Task: estimate the r2SCAN meta-GGA result for Mn5Si3 (I4/mcm).
Answer: density of states at the Fermi level 0.47 per eV per atom

Q: What does r2SCAN meta-GGA give for WPdPt6 (P4/mmm)?
A: The density of states at the Fermi level is 0.75 per eV per atom.

Task: estimate the r2SCAN meta-GGA result for Ni2TiSn (P6_3/mmc).
Answer: density of states at the Fermi level 0.79 per eV per atom

Task: estimate the r2SCAN meta-GGA result for Pd2Pt5Zn2 (C2/m).
Answer: density of states at the Fermi level 0.82 per eV per atom

Task: estimate the r2SCAN meta-GGA result for La2PdSi3 (Imm2).
Answer: density of states at the Fermi level 0.38 per eV per atom

Task: estimate the r2SCAN meta-GGA result for La4ZnSi (F-43m).
Answer: density of states at the Fermi level 0.81 per eV per atom

Q: What does r2SCAN meta-GGA give for Ag2CuInF6 (P2_1/c)?
A: The density of states at the Fermi level is 0.27 per eV per atom.

Q: What does r2SCAN meta-GGA give for Y2RhPt9 (P4/mmm)?
A: The density of states at the Fermi level is 0.84 per eV per atom.

Q: What does r2SCAN meta-GGA give for Rb6SnF12 (R-3)?
A: The density of states at the Fermi level is 0.76 per eV per atom.

Q: What does r2SCAN+U+rVV10 give for KCu2Cl4 (Fddd)?
A: The density of states at the Fermi level is 0.75 per eV per atom.

Task: estimate the r2SCAN meta-GGA result for SrAl2Sn2 (P-3m1).
Answer: density of states at the Fermi level 0.13 per eV per atom

Task: estimate the r2SCAN meta-GGA result for GdRh3B2 (P6/mmm).
Answer: density of states at the Fermi level 0.50 per eV per atom

Q: What does r2SCAN meta-GGA give for ScHfZn3 (Cmcm)?
A: The density of states at the Fermi level is 0.75 per eV per atom.

Q: What does r2SCAN meta-GGA give for TaNb2Mn (I4/mmm)?
A: The density of states at the Fermi level is 0.67 per eV per atom.

Q: What does r2SCAN meta-GGA give for SrMg3Zn2 (P6/mmm)?
A: The density of states at the Fermi level is 0.44 per eV per atom.

Task: estimate the r2SCAN meta-GGA result for Pd13Ag3 (Amm2).
Answer: density of states at the Fermi level 1.21 per eV per atom